formula & symmetry & system & theory & remark & result \\
\hline
orthorhombic La2Pt3SnSi4 & C222 & - & r2SCAN meta-GGA & - & density of states within about 0.4 eV of the Fermi level 0.283 states/eV per atom \\
monoclinic HfSeTe & Cm & - & TM & - & density of states within about 0.4 eV of the Fermi level 0.191 states/eV per atom \\
orthorhombic Y5Pt2Ag & Fmmm & - & GGA-PBEsol & - & density of states within about 0.4 eV of the Fermi level 1.029 states/eV per atom \\
trigonal Sc3RhIn3Sn2 & P31m & - & MS0 & - & density of states within about 0.4 eV of the Fermi level 0.434 states/eV per atom \\
monoclinic Y2ScC & C2/c & - & HSEsol & - & density of states within about 0.4 eV of the Fermi level 0.785 states/eV per atom; energy of mixing from Y3C and Sc3C in the Immm structure 34.98 meV/atom \\
Pd4In3 & R-3 & Zn substituting for In, 1 in 12 & HSE06 hybrid DFT & - & density of states within about 0.4 eV of the Fermi level 0.303 states/eV per atom \\
VAu7Cu8 & Fmmm & close pair & DFT-LDA & - & density of states within about 0.4 eV of the Fermi level 0.390 states/eV per atom \\
trigonal Ba6RhSb2 & P31m & neutral vacancy on the Ba sublattice (11-fold site), periodic cell with 27 atoms & vdW-DF3-opt1 & doubtful: a label or description may not fit the structure that was computed & density of states within about 0.4 eV of the Fermi level 0.768 states/eV per atom \\
tetragonal Hf4CuP & P4/mcc & Pd-for-Cu substitution, sublattice concentration 1/4 & HSE06 hybrid DFT & - & density of states within about 0.4 eV of the Fermi level 0.624 states/eV per atom \\
tetragonal Sr2RuRhGe2 & P-4m2 & neutral vacancy on the Sr sublattice, periodic cell with 24 atoms & r2SCAN+D3(BJ)-ATM & - & density of states within about 0.4 eV of the Fermi level 0.420 states/eV per atom \\
tetragonal Ti2TaFe & P4/mmm & neutral Ta-on-Fe antisite, periodic cell with 32 atoms & r2SCAN meta-GGA & - & density of states within about 0.4 eV of the Fermi level 0.862 states/eV per atom \\
tetragonal TiIr4Zn2Ga & P4/mmm & - & DFT-LDA & - & density of states within about 0.4 eV of the Fermi level 0.213 states/eV per atom \\